Task: estimate the hybrid DFT (HSE06) result for CsScH2P2O8 [P21/c].
Answer: theoretical energy gap 7.13 eV

Task: estimate the hybrid DFT (HSE06) result for Al₂NbW₅ [Cmmm].
Answer: theoretical energy gap 0.00 eV